PBEsol+SOC predicts that $\mathrm{Co_{Cu}}$ in AgCu$_2$PSe$_4$ in #121 (1 in 8) has a net μ$_{spin}$ per cell of 2.073 Bohr magnetons, a largest on-site spin moment of 1.704 Bohr magnetons and a largest absolute orbital contribution to an atom's magnetic moment of 0.319 Bohr magnetons.
r2SCAN+rVV10 predicts that $\mathrm{Ta_{Sn}}$ in wurtzite-stannite Cu$_2$ZnSnS$_4$ (1 in 4) has a net μ$_{spin}$ per cell of 0.926 Bohr magnetons and a largest on-site spin moment of 0.502 Bohr magnetons.
DFT (r2SCAN) gives neutral $\mathrm{W_{Se}}$ (site 4 of 7) in W$_3$MoSSe$_7$ in #6 (24-atom cell) a net μ$_{spin}$ per cell of 2 Bohr magnetons and a largest on-site spin moment of 1.206 Bohr magnetons.
BEEF-vdW predicts that $\mathrm{Al_{Si}}$ in Fe-langasite Sr$_3$Fe$_3$Si$_2$NbO$_{14}$ (1 in 6) (remark: not the ground state) has a net μ$_{spin}$ per cell of 44 Bohr magnetons and a largest on-site spin moment of 3.895 Bohr magnetons.